Calculations on monoclinic potassium aluminum niobium oxide (KAl2NbO6) in C2/c with DFT-LDA (remark: doubtful) yield a hole mass (harmonic mean over directions) of 4.195 m_e.
With vdW-DF3-opt1, we obtain for Cs3RbOBr2 in Immm (remark: doubtful: it includes the strain energy of another functional's geometry) an energy of mixing from Rb4OBr2 and Cs4OBr2 in the I4/mmm structure of -11.53 meV/atom.